## gaseous Ge(vinyl), name: vinylgermanium
binary-encounter-Bethe (BEB) theory on Hartree-Fock orbitals with an ωB97M-V threshold results
remark: not checked against measurements
total ionization cross section at an incident electron energy of 8 eV: 0.307 Å²
total ionization cross section at an incident electron energy of 10 eV: 0.865 Å²
total ionization cross section at an incident electron energy of 12 eV: 1.80 Å²
total ionization cross section at an incident electron energy of 15 eV: 3.12 Å²
total ionization cross section at an incident electron energy of 20 eV: 5.07 Å²
total ionization cross section at an incident electron energy of 30 eV: 7.55 Å²

## amorphous HfO2 with 6.7 OH per nm², reaction O-H* + HfCp(NMe2)3 → O-Hf(C5H5)(NMe2)2* + HNMe2 (HfCp(NMe2)3 = (cyclopentadienyl)tris(dimethylamido)hafnium) at a full inhibitor layer of trimethoxy(propyl)silane (bound by Si(nPr)(OMe)3 + H* → SiC5H13O2* + CH4O; 2.5 per nm²), less one molecule per cell,, 1.19 nm² cell, gas at 10 Pa
transition-state theory on r²SCAN+rVV10 results
remark: not checked against measurements; one patch of a glass that a learned potential made; with estimated vibrations
log₁₀ of the net reaction rate per surface site (s⁻¹) at 150 °C, side reactions ignored: -12.1
log₁₀ of the net reaction rate per surface site (s⁻¹) at 250 °C, side reactions ignored: -10.8
log₁₀ of the net reaction rate per surface site (s⁻¹) at 350 °C, side reactions ignored: -9.9

## aqueous reaction H7FO12Si8 (SMILES F[Si]12O[SiH]3O[SiH]4O[SiH]5O[SiH](O3)O[SiH](O[SiH](O5)O[SiH](O4)O1)O2) + H3PO4 → H10FO16PSi8 (SMILES O=P(O)(O)O[Si]1(F)O[SiH]2O[SiH]3O[SiH](O)O[SiH]4O[SiH](O3)O[SiH](O2)O[SiH](O4)O1), undissociated molecules at 1 mol/L in pure water, no explicit solvent
r²SCAN-D4/SMD//B3LYP-D4 results
remark: checked against only a few measurements
G(products) − G(reactants) at 25 °C: 24.6 kJ/mol

## ZrCl₄ on the bare p(2×2)-reconstructed Si(100) surface with buckled dimers, coverage 0.85 per nm², intact
RPBE-D3//r²SCAN+rVV10 results
remark: the same calculation in r2SCAN+rVV10 missed its lab check; partly dissociated, with a bond stretched by over 18%; at best metastable, as a reacted form is lower in r2SCAN+rVV10
adsorption energy E_ads (negative = exothermic): -1.29 eV

## polar orthorhombic (Pca21) HfO₂ with Lu on 6.25% of the cation sites and compensating vacancies on 1.56% of the O sites, stress-free, one quasi-random Hf30Lu2O63 cell
PBEsol results
remark: not checked against measurements
polycrystalline bulk modulus in the Hill approximation: 215 GPa
polycrystalline shear modulus in the Hill approximation: 105 GPa

## decomposition of adsorbed CNH to adsorbed NH and adsorbed atomic carbon on the Co(0001) surface
rev-vdW-DF2 results
remark: this method missed its lab check
activation energy from the adsorbed reactant: 1.19 eV

## amorphous InGaZnO4, In atom (neighbours O at 2.02, 2.11, 2.11, 2.18 and 2.34 Å; nearest metal Ga at 2.90 Å; 2.34 Å from the defect) at an O vacancy (charge +1; the missing O was bonded to 3 In and 1 Zn; nearest metals Zn at 1.8 Å, In at 2.0 Å, In at 2.3 Å, In at 2.5 Å and Ga at 3.6 Å)
LAK on r²SCAN geometries results
remark: a learned potential made the glass; this form is never the stable one in HSE06
local s spin magnetization inside the PAW sphere: 0.007 electrons
p-projected spin density integrated over the atomic PAW sphere: 0.010 electrons
d contribution to the atomic spin moment inside the PAW sphere: 0.005 electrons

## the reaction Al(CH3)Br2* → Al(CH3)Br* + Br* on Mo(111)
r²SCAN+rVV10//rev-vdW-DF2 results
remark: the same calculation in rev-vdW-DF2 missed its lab check
activation energy from the adsorbed reactant: 0.23 eV
transition-state level on the energy profile, with the gas-phase reactant as zero: -3.98 eV

## Ir (Fm-3m), Mo substituting for Ir at an intrinsic stacking fault (ISF) on (111)
PBEsol on r²SCAN geometries results
remark: not checked against measurements
E_seg at the site nearest the fault plane, negative for binding: -0.262 eV

## W (Im-3m), H–vacancy complex, H next to 5 W
r²SCAN+rVV10 on rescaled r²SCAN geometries results
interstitial H–vacancy binding energy without zero-point correction (positive = attractive): 1.32 eV

## α-cristobalite SiO₂(101) (4.9 single silanols/nm²), ordered monolayer of the aminosilane C16H37NSi (O-H* + R-SiMe2(NMe2) → O-SiMe2R* + HNMe2, R = dodecyl), 2.45 molecules per nm², 2 per cell
optB88-vdW on rev-vdW-DF2 geometries results
remark: this kind of calculation missed its lab check; such changes were mostly too negative
change in work function after coating, taken as the vacuum-level step with band bending neglected: -0.63 eV

## the gas-phase dissociative electron attachment e⁻ + Sn(SiCl3)Cl3 → Sn(SiCl3)Cl2⁻ + Cl
B2GP-PLYP-D3(BJ)//ωB97X-D3(BJ) results
remark: not checked against measurements
thermochemical threshold E_th(0 K): -0.31 eV